{"compound": "polar orthorhombic (Pca21) Hf0.5Zr0.5O2 with Y on 12.5% of the cation sites and compensating vacancies on 3.12% of the O sites", "system": "ε_biax = +2%, (001) film, one Hf14Zr14Y4O62 SQS, monodomain, axes: 1 long, 3 along P (P = 0 in fluorite)", "method": "PBEsol", "remark": "not checked against measurements", "elastic stiffness constant C44 [GPa]": 68, "elastic stiffness constant C55 [GPa]": 52, "elastic stiffness constant C66 [GPa]": 82}
{"compound": "t-HfO2:Y (P42/nmc) with 12.5% Y on the cation sublattice and 3.12% charge-compensating V_O on the O sublattice", "system": "Hf28Y4O62 SQS supercell, one configuration, matched to the polar phase's (001) plane at 0% biaxial strain, own lowest-energy orientation", "method": "r²SCAN", "remark": "the same calculation in r2SCAN+rVV10 missed its lab check; the tetragonal cell is distorted, and is tetragonal only on average", "mean static dielectric constant at fixed strain": 31.0, "out-of-plane static dielectric constant (constant strain, c axis in plane)": 40.7, "smallest principal component of the clamped static dielectric tensor": 20.2, "intermediate principal clamped static permittivity ε^S": 31.9, "maximum principal value of the clamped static dielectric tensor (constant strain)": 40.8}
{"compound": "Al_2 on NH-terminated TiN(111), NH filling every site of the next N layer", "system": "putative global minimum, unreacted with the surface", "method": "r2SCAN+rVV10", "remark": "this method missed its lab check; an idealized termination", "energy gain per atom on clustering of isolated adatoms (positive if clustering is favorable) [eV]": -0.16, "ΔE for detaching one adatom to infinite separation on the surface [eV]": -0.32, "per-atom energy with the bulk metal as zero [eV]": 0.34, "average binding energy per atom of the supported cluster, free-atom reference (positive = bound) [eV]": 3.40}
{"compound": "reaction Ti(N(CH3)2)2Cl* + AlH(CH3)2Cl* → Ti(N(CH3)2)2(CH3)Cl* + AlH(CH3)Cl* on Al-terminated γ-TiAl(110)", "method": "harmonic transition-state theory on RPBE//rev-vdW-DF2", "remark": "a lower path, on which other bonds change too, may exist; the barrier may be far too high, as the path may not begin at the reactant's lowest pose", "log10 of the reverse rate coefficient in s⁻¹ per surface site at 300 °C, for unit coverages of the reacting species": -0.3}
{"compound": "surface step MoI4* + SiH3* → MoI3* + SiH3I* on the silicon-terminated (110) face of Mo3Si", "method": "RPBE//rev-vdW-DF2", "remark": "a lower minimum lies just before the saddle; only an estimate, as no saddle converged", "ΔE‡ from the separately adsorbed reactants [eV]": 1.01}
{"compound": "the reaction cyclo[C(CH(CH3)2)CH2CH2CH(CH3)CH2CH2]* → cyclo[C(CH(CH3)2)CH2CH2CH(CH3)CH2CH]* + H* on Ru(10-15)", "method": "RPBE//rev-vdW-DF2", "energy barrier for the surface reaction from the adsorbed initial state [eV]": 0.06}
{"compound": "amorphous In-Zn mixed oxide with a molar In-to-Zn ratio of 1:3", "system": "O atom (bonded to 2 In and 2 Zn; 2.80 Å from the defect) at an O vacancy (charge +2; the missing O was bonded to 1 In and 4 Zn; nearest metals Zn at 2.0 Å, Zn at 2.0 Å, In at 2.3 Å, Zn at 2.8 Å and Zn at 2.9 Å)", "method": "r²SCAN", "remark": "such values missed their lab check; a learned potential made the glass", "nuclear quadrupole coupling constant C_Q of ¹⁷O [MHz]": 2.35, "quadrupolar asymmetry": 0.42}
{"compound": "amorphous InGaZnO4 of low density (4.75 g/cm³)", "system": "Zn atom (bonded to 4 O; 3.99 Å from the defect) at interstitial H (charge +1; as a hydroxyl; nearest metals Ga at 2.6 Å, In at 2.8 Å, Ga at 2.9 Å, Zn at 3.0 Å and Zn at 3.4 Å)", "method": "r²SCAN", "remark": "such values missed their lab check; a learned potential made the glass", "QCC C_Q for Zn-67 [MHz]": 33.1, "quadrupolar asymmetry": 0.33}
{"compound": "one Pt atom on defect-free freestanding single-layer 1H-MoSe2", "method": "r2SCAN+rVV10", "remark": "not checked against measurements; the top is a crossing of two electronic states; assumes that the spin changes freely", "penetration barrier through the sheet from the landing site [eV]": 2.27}
{"compound": "V_N defect in the interface region of Si4O5N2 on Si(001)", "system": "within a-Si4O5N2, 1.9 Å beyond interface 2, first shell of 3 Si", "method": "HSE06", "remark": "one site in one model", "integrated spin density in charge state -1 [μ_B]": 0.00, "shortest Si···Si separation across the vacancy, charge state -1 [Å]": 2.30}
{"compound": "Pt2CuIn", "space_group": "P4/mmm, No. 123", "system": "(001) single crystal, in-plane transport perpendicular to [100], fully diffuse surface scattering (p = 0)", "method": "r2SCAN + a Boltzmann size-effect model", "remark": "not checked against measurements; its bulk resistivity comes from a calculation that missed its lab check", "295 K resistivity of a 5 nm-thick film [uOhm cm]": 24.6, "295 K resistivity of a 10 nm-thick film [uOhm cm]": 17.9, "295 K resistivity of a 20 nm-thick film [uOhm cm]": 13.8}
{"compound": "Br-adsorbed Si(100) (θ = 5.1 Br/nm², clean starting surface: p(2×2), buckled dimers)", "system": "reaction Br(g) → Br(surface), A = 1.18 nm² per surface cell", "method": "HSE06//r2SCAN+rVV10", "remark": "r2SCAN+rVV10 missed its lab check on metals", "avg. reaction energy, zero to current coverage [eV]": -3.41}